Simulation summary

r²SCAN run on ScGaO3 in P63/mmc finished: volume = 11 Å³/atom
r²SCAN run on monoclinic ordered CuGa0.5Al0.5Se2 in No. 7 finished: volume = 22 Å³/atom
r²SCAN run on tetragonal NbCuGa2 in No. 123, (1 1 1) slab finished: work function = 4.6 eV
r²SCAN run on tetragonal PaCoC2 in No. 129 finished: volume = 11 Å³/atom
HSE06 run on tetragonal CdGa6As4Se4 in No. 111 finished: calculated least direct gap = 1.54 eV
r²SCAN run on monoclinic Rb3Ca2VMo2O12 in No. 5 finished: bulk modulus = 43 GPa
r²SCAN run on rhombohedral ScI3 in No. 167 finished: net moment = 0.0 μB/atom
r²SCAN run on trigonal Re3TcRu2B9 in No. 156 finished: volume = 10 Å³/atom
r²SCAN run on tetragonal Tl5Fe8Te10 in No. 87 finished: largest atomic moment = 3.19 μB, magnetisation = 0.00 T, size of the spin polarisation at Fermi level = 0.00 %, lead of parallel spins over the best other order = -145 meV per magnetic atom
r2SCAN+U run on trigonal Mg2NiO3 in No. 164 finished: energy of formation = -2.4 eV/atom
Boltzmann equation in PET-MAD, on a structure that the potential relaxed and DFT didn't run on orthorhombic NaTlS in No. 62, temperature: 300 finished: share of the lattice thermal conductivity that is tunnelling between modes at 300 K by the Boltzmann equation in a learned potential = 31.94 %, share of the heat-carrying phonons' scattering that is by four-phonon collisions at 300 K by the Boltzmann equation in a learned potential = 16.6 %, free path beyond which half of the heat is carried at 300 K by the Boltzmann equation in a learned potential = 5.1 nm, lattice thermal conductivity along a at 300 K by the Boltzmann equation in a learned potential = 0.83 W/(m K), lattice thermal conductivity along b at 300 K by the Boltzmann equation in a learned potential = 0.83 W/(m K), lattice thermal conductivity along c at 300 K by the Boltzmann equation in a learned potential = 0.76 W/(m K)
r²SCAN run on orthorhombic Mg2SbN3 in No. 44 finished: energy of formation = -0.5 eV/atom
r²SCAN run on tetragonal TlGe2BO6 in No. 88, temperature: 300 finished: lattice thermal conductivity in its best direction at 300 K by the Boltzmann equation in r2SCAN = 1.10 W/(m K), mean lattice thermal conductivity with one isotope of each element at 300 K by the Boltzmann equation in r2SCAN = 0.93 W/(m K), share of the heat-carrying phonons' scattering that is by four-phonon collisions at 300 K by the Boltzmann equation in r2SCAN = 26.3 %, free path beyond which half of the heat is carried at 300 K by the Boltzmann equation in r2SCAN = 18.0 nm, lattice thermal conductivity along a at 300 K by the Boltzmann equation in r2SCAN = 0.85 W/(m K), lattice thermal conductivity along b at 300 K by the Boltzmann equation in r2SCAN = 0.85 W/(m K)
r²SCAN run on tetragonal Ta2W3Si10 in No. 139, (1 0 3) slab finished: work function = 4.9 eV
r²SCAN run on cubic AlZr6N8 in No. 225 finished: density = 6.24 g/cm³, energy above competing phases = 61 meV/atom, cohesive energy = 6.85 eV/atom, states at Fermi level = 0.13 per eV per atom
r2SCAN+rVV10 run on monoclinic ordered Hg0.5Cd0.5P2 in No. 7 finished: net moment = 0.0 μB/atom